DFT results

When an H atom (neighbours Ga at 1.54 Å (which has 3 O), In at 2.43 Å (3 O); nearest O at 2.62 and 2.68 Å) at an O vacancy holding one H (charge -1; as H on metal; the missing O was bonded to 1 In and 2 Ga; nearest metals In at 1.8 Å, Ga at 2.0 Å, Ga at 2.2 Å, Ga at 3.3 Å and Ga at 3.5 Å) in amorphous indium-gallium oxide (1:5 In:Ga) is calculated with LAK on r2SCAN geometries (remark: such values missed their lab check, which had only other elements; a learned potential made the glass; metals trap two of the electrons, and in HSE06 such forms are almost never as stable as charge +1), the electric quadrupole coupling constant C_Q of the ²H nucleus is 0.084 MHz and the quadrupolar asymmetry parameter η_Q is 0.12.